Simulation summary

[SCAN] HfNiGe (space group F-43m) (remark: without LO-TO splitting): highest zone-center phonon frequency = 253 cm⁻¹
[WC] GeSi3 (space group P3m1), +1.6% biaxial strain in the (0001) plane, other dimensions held: theoretical band gap = 0.40 eV